Computed values

Si (Fd-3m, No. 227), cleavage fracture on a (111) plane decorated with As_Si substitutional defects, 1.95 As per nm² or 1 per 4 primitive cells of the plane, neutral cell, cut between atomic planes 2.36 Å apart by r2SCAN+rVV10 on r2SCAN geometries (remark: not checked against measurements; may depend on the slab's thickness; less certain, as the guest may lift the face's reconstruction) → relaxed ΔW_sep per As atom (bulk-to-surface E_seg, negative if embrittling) -1.61 eV, relative change in relaxed work of separation with respect to the pure crystal -15.2 %, relaxed W_sep (total for the two surfaces) 2.80 J/m2